Calculated properties

When W substituting for Pt in A15 Nb3Pt in Pm-3n (1 in 8) is calculated with HSE06, the density of states within about 0.4 eV of the Fermi energy is 0.741 states/eV per atom.
When a neutral O_i center in ordered W0.5Mo1.5C in P2, no. 3 (24-site supercell) is calculated with r2SCAN, the density of states within about 0.4 eV of the Fermi energy is 0.544 states/eV per atom.
We ran PBEsol on a neutral V_C center (next to 3 Mo and 3 Ti) in Mo2Ti2C3 in R-3m, no. 166 (28-site supercell) and found that its density of states within about 0.4 eV of the Fermi energy is 0.410 states/eV per atom.
When TaYN2 in Pnma, no. 62 is calculated with r2SCAN+SOC, the density of states within about 0.4 eV of the Fermi energy is 0.192 states/eV per atom.
We ran PBEsol on Zr5Ge2Sb in Fmmm, no. 69 and found that its density of states within about 0.4 eV of the Fermi energy is 0.864 states/eV per atom.
When FeNbP in Pnma, no. 62 is calculated with r2SCAN, the density of states within about 0.4 eV of the Fermi energy is 0.423 states/eV per atom, the Hill-averaged shear modulus GH is 150.9 GPa, the VRH Young's modulus is 380.5 GPa, the νH is 0.261, the polycrystalline longitudinal sound velocity is 7.677 km/s and the polycrystalline transverse sound velocity is 4.367 km/s.
When ordered Ta0.5Nb0.5MoP2 in P3m1, no. 156 is calculated with HSE06, the density of states within about 0.4 eV of the Fermi energy is 0.306 states/eV per atom.
We ran PBEsol on a neutral Nb_Mo center in ordered NbW0.5Mo0.5 in F-43m, no. 216 (32-site supercell) and found that its density of states within about 0.4 eV of the Fermi energy is 0.685 states/eV per atom.
We ran r2SCAN on CuAu2Y3Mg3 in P31m, no. 157 and found that its density of states within about 0.4 eV of the Fermi energy is 0.738 states/eV per atom.
When WTa3Ca3N7Cl in Cm, no. 8 (intermediate pair configuration) is calculated with PBEsol, the density of states within about 0.4 eV of the Fermi energy is 0.273 states/eV per atom.
We ran PBEsol on a Hg_In center in ReInBa2O6 in Fm-3m, no. 225 (substituted fraction x = 1/4) and found that its density of states within about 0.4 eV of the Fermi energy is 0.371 states/eV per atom, its spin polarization near the Fermi level is 70.65 %, its M_tot per cell is 6.995 Bohr magnetons and its largest single-site spin moment (m_max) is 1.101 Bohr magnetons.
When MoTiW2Si4 in Pmm2, no. 25 is calculated with r2SCAN, the density of states within about 0.4 eV of the Fermi energy is 0.461 states/eV per atom.
We ran PBEsol on Zn substituting for In (site 4 of 4) in Ca2LaIn9 in P4/mmm (1 in 18) and found that its density of states within about 0.4 eV of the Fermi energy is 0.486 states/eV per atom.
We ran vdW-DF2 on In3Cu2Ag7 in Pm, no. 6 and found that its density of states within about 0.4 eV of the Fermi energy is 0.292 states/eV per atom.
We ran r2SCAN+D3(BJ) on a neutral V_Mo center (site 1 of 5) in ordered W0.5Mo2.5Ir2Pt in Pmm2, no. 25 (48-site supercell) and found that its density of states within about 0.4 eV of the Fermi energy is 0.675 states/eV per atom.
When Co substituting for Hf (4-fold site) in Hf3Ge2 in P4/mbm (1 in 18) is calculated with HSE03, the density of states within about 0.4 eV of the Fermi energy is 0.463 states/eV per atom, the spin polarization near the Fermi level is -0.05 %, the M_tot per cell is 1.862 Bohr magnetons and the largest single-site spin moment (m_max) is 2.082 Bohr magnetons.